Calculated properties

ωB97M-V//r²SCAN+rVV10 predicts that an inhibitor layer of (dimethylamino)trimethylsilane (bound by SiMe3(NMe2) + H* → SiC3H9* + C2H7N) on hydroxyl-covered wurtzite ZnO(0001) (bridging OH coverage 5.6 nm⁻²) (cell footprint 1.44 nm²) (remark: r2SCAN+rVV10 missed its lab check on layers' densities and losses; this layer may not form) has a number of molecules per unit area at saturation (until sites run out or further molecules gain over 0.5 eV less than the first) of 2.8 molecules per nm². r²SCAN+rVV10 gives h-BN-like GaN with 8.33% B substitution on the cation sublattice, layers constrained to be planar (0% biaxial strain relative to the wurtzite phase's (0001) plane, one Ga44B4N48 SQS cell) (remark: not checked against measurements) a unit-cell dimension a of 3.125 Å and a c-axis lattice parameter of 5.194 Å. r²SCAN (VASP) gives B_Si at the (4,1) SF on (0001) in SiC (P63mc, hexagonal) (4H polytype, Zhdanov symbol read towards the Si-terminated face, charge state q = -1) a net atomic charge of B from Bader analysis, site nearest the fault plane of 1.8 e, a distance from B on the site closest to the fault plane to its nearest C neighbor of 1.764 Å, a B off-site displacement (site nearest the fault plane) of 0.00 Å, a Q_Bader(B), far from the fault of 1.8 e, a distance from B to its nearest C neighbor in the bulk-like region far from the fault of 1.765 Å and a B off-site displacement (far from the fault plane) of 0.00 Å. transition-state theory on HSE06-D3(BJ)//r²SCAN+rVV10 predicts that the ligand transfer F* + Al(CH3)3 → CH3* + AlF(CH3)2, which hands CH3 to a top Al atom (originally bonded to 3 O and 3 F) on fluorinated α-Al2O3(0001) with 15.3 F/nm² (simulation cell with a 1.37 nm² cross-section parallel to the surface) (remark: r2SCAN+rVV10 missed its lab check on barriers; a surface atom is also pulled from its site; the products lie above the transition state) has a log10 of the unimolecular rate constant in s⁻¹ at 150 °C, adsorbed state to transition state of -5.0, a log10 of the unimolecular rate constant in s⁻¹ at 250 °C, adsorbed state to transition state of -1.5 and a log10 of the unimolecular rate constant in s⁻¹ at 350 °C, adsorbed state to transition state of 0.8. DFT (r2SCAN) gives h-BN-like GaN with 33.3% Sc substitution on the cation sublattice, layers constrained to be planar (-1% biaxial strain relative to the wurtzite phase's (0001) plane, one Ga32Sc16N48 SQS cell) (remark: the same calculation in HSE06 missed its lab check) a computed band gap (counting any defect levels) of 2.60 eV. scalar-relativistic MP2 predicts that an isolated system of one neutral sulfur atom and one neutral argon atom (lowest electronic state found, head-on collision, vs. center-of-mass energy) (remark: not checked against measurements) has a r_min at 1 eV of 2.340 Å, a r_min at 3 eV of 1.772 Å, a r_min at 10 eV of 1.466 Å, a r_min at 30 eV of 1.221 Å, a r_min at 100 eV of 0.956 Å and a r_min at 300 eV of 0.685 Å. ωB97M-V//ωB97X-D3(BJ) predicts that the gas-phase dissociation GaBr3(SMe2) → GaBr2(SMe2) + Br (remark: not checked against measurements) has a BDE at 0 K of 3.68 eV. HISS predicts that V_O near the m-HfO2(001)/a-SiO2 interface (interface 2, 5.9 Å deep in monoclinic HfO2, 3 bonds to Hf) (remark: one site in one model; the same calculation in HSE06 missed its lab check) has a (+2/+1) charge transition level above the VBM of monoclinic HfO2 of 4.38 eV, a (+1/0) charge transition level above the VBM of monoclinic HfO2 of 4.82 eV, a (0/-1) charge transition level above the VBM of monoclinic HfO2 of 6.16 eV and a (-1/-2) charge transition level above the VBM of monoclinic HfO2 of 6.37 eV. PBEsol on HSE06 geometries gives an Al_{Si} center in Si2N2O (Cmc21, orthorhombic) (charge 0, spin 1/2, about C1 symmetry, nucleus: N with 3 Si at 1.71 to 1.73 Å, 2.77 Å from the atom with the most spin) a ¹⁴N isotropic hyperfine coupling constant of 0.46 MHz, an axial part b of the ¹⁴N hyperfine interaction (A∥ = a_iso + 2b) of 2.50 MHz, a quadrupolar coupling constant C_Q for nitrogen-14 of -1.72 MHz and an atomic spin population (Voronoi partitioning) of 0.048 electrons. DFT (r2SCAN) gives polar orthorhombic (Pca21) Hf0.5Zr0.5O2 with Sc on 6.25% of the cation sites and F on 3.12% of the anion sites (stress-free, one quasi-random Hf15Zr15Sc2O62F2 cell, single domain, axis 1 the long one and 3 along the polarization as counted from fluorite) (remark: not checked against measurements) a piezoelectric charge constant d33 of -1.5 pm/V, a piezoelectric charge constant d31 of -3.7 pm/V, a piezoelectric charge constant d32 of -2.3 pm/V, a piezoelectric charge constant d15 of -3.6 pm/V, a piezoelectric charge constant d24 of 6.8 pm/V and a d33,f of a substrate-clamped film along the c axis of -3.22 pm/V. DFT (LDA) gives wurtzite GaN co-doped with Zn (12.5% of cation sites) and Sn (12.5% of cation sites) (0 GPa, Ga36Zn6Sn6N48 quasirandom supercell, single configuration) (remark: not checked against measurements) a k_t^2 of 2.3 %. harmonic transition-state theory on RPBE//rev-vdW-DF2 gives the surface reaction RhCl2_ads → RhCl_ads + Cl_ads on Rh(211) with 3.7 × 10¹⁴ cm⁻² of preadsorbed Cl (1.07 nm² of surface per periodic cell) a log10 of the forward rate coefficient in s⁻¹ at 200 °C of 7.9, a log10 of the forward rate coefficient in s⁻¹ at 300 °C of 8.7, a log10 of the forward rate coefficient in s⁻¹ at 400 °C of 9.3 and a log10 of the site-normalized backward rate constant in s⁻¹ at unit coverages, 300 °C of 9.8. LAK + Boltzmann transport with a constant mean free path predicts that Sc3Ni2Si3 (Cmcm) (r2SCAN structure, axes a < b < c) (remark: the same calculation in r2SCAN missed its lab check) has a low-field Hall coefficient R_0 for H ∥ a at T = 295 K of -3.64 ×10⁻¹⁰ m³/C, an ordinary R_H at 295 K (H ∥ b, low-field limit, negative if electron-like) of 5.28 ×10⁻¹⁰ m³/C, a weak-field ordinary Hall constant at 295 K for a c-axis field (positive if hole-like) of 8.70 ×10⁻¹⁰ m³/C and an orientationally averaged weak-field ordinary Hall coefficient at 295 K of 3.45 ×10⁻¹⁰ m³/C. r²SCAN-D4//PBE0-D3(BJ) gives the gas-phase reaction WCl6 + H2 → WHCl5 + HCl (remark: not checked against measurements) a single-step enthalpy barrier at 298 K from separated reactants of 134.4 kJ/mol. LDA on r²SCAN+rVV10 geometries predicts that an unsupported 8-cation-layer HfO2 (112) slab cleaved from the tetragonal P42/nmc phase (indexing cell: 3.6 × 3.6 × 5.2 Å, surface substitution: O → 2 F, count on each face: 2 per 36 Å² cell) (remark: not checked against measurements) has a total energy of the corresponding bulk phase relative to the bulk m-phase (P21/c) of 114.6 meV per cation. hybrid DFT (HSE06) gives an Os_{Ga} center in GaN (total magnetization (μB): 1 for q = +2, 0 for q = +1) (remark: such values missed their lab check) a Franck–Condon shift d_FC in charge state +2, from the geometry of charge state +1 of 0.51 eV, a HR factor, q = +2, starting at the q = +1 geometry of 10, an accepting-mode phonon energy ħΩ for charge state +2, along the +2/+1 configuration coordinate of 41 meV, a Franck–Condon shift d_FC in charge state +1, from the geometry of charge state +2 of 0.52 eV, a HR factor, q = +1, starting at the q = +2 geometry of 11 and an accepting-mode phonon energy ħΩ for charge state +1, along the +2/+1 configuration coordinate of 41 meV.